Calculated properties

Task: estimate the TASK result for CH3GeNO (space group Pnma) (at 6 GPa).
Answer: reciprocal of the direction-averaged inverse hole effective mass 2.346 m_e

Q: What does DFT-PBEsol give for monoclinic ordered Cd0.25Zn0.75Se0.125S0.125Te0.75 (space group Cm)?
A: The reciprocal of the direction-averaged inverse hole effective mass is 0.185 m_e.